Calculated properties

Task: estimate the LDA result for CuCrS2 (R3m) (+3% biaxial strain in the (0001) plane).
Answer: net magnetic moment 0.75 μB per atom